First-principles data

According to rev-vdW-DF2, a two-dimensional (2D) nanosheet of monoclinic ordered W0.5Mo0.5O3 (Pm, No. 6) (1 layer thick) has a calculated band gap of 1.16 eV.
At the PBEsol level, a Cu_Ge⁰ center in stannite Cu2CdGeSe4 (32-atom supercell, referenced to the pure elements) shows a formation energy E_f of 1.04 eV.
At the PBE+D3(BJ) level, a two-dimensional (2D) nanosheet of Bi5 Sb1 Se1 Te8 shows an electron affinity of 4.45 eV.
At the HSEsol level, the (100) tetragonal Al1 As3 In2 surface (I-4m2, No. 119) (8.4 Å thick film) shows an electron affinity of 3.80 eV.
At the r²SCAN level, the (11-20) rhombohedral Bi1 Li2 Nb1 O6 surface (R-3, No. 148) (7.8 Å thick film) shows an E_vac − E_VBM of 7.36 eV.
According to PBEsol, the (10-10) hexagonal C2 Nb1 Si1 surface (P6_3mc, No. 186) (13.9 Å thick film) has an average nearest-neighbor distance ⟨dNN⟩ of 1.921 Å, a slab thickness between the outermost nuclei of 12.78 Å and a minimum nearest-neighbour distance of 1.839 Å.
According to TPSS, the (101) facet of argutite (GeO2) (4.8 Å thick film) has an electron affinity of 4.64 eV.
At the PET-MAD-S 1.6 (machine-learned potential) level, InWO3 (Pm-3m) shows a Debye characteristic temperature from elastic data of 467.8 K.
At the PBE level, P substituting for Se (next to 4 Cd) in MgCd2Se3 (P3m1) (1 in 12) shows a cell parameter a of 4.304 Å, a lattice constant c of 10.66 Å, an average distance from the impurity site to the 4 nearest atoms of 2.543 Å and a relative change in volume per atom of -1.147 %.
At the LAK level, Si7Ge (R3) (remark: doubtful: it includes the strain energy of another functional's geometry) shows an E_f of 0.30 eV/atom.
At the r²SCAN level, the (001) surface of CoCu (P2/m) (12.1 Å film) shows a work function Φ of 4.91 eV.
According to r2SCAN+D3(BJ)-ATM, rhombohedral ordered Mg0.5Zn1.5SnO4 (R-3m, No. 166) has a volume per atom of 11.4 Å3/atom.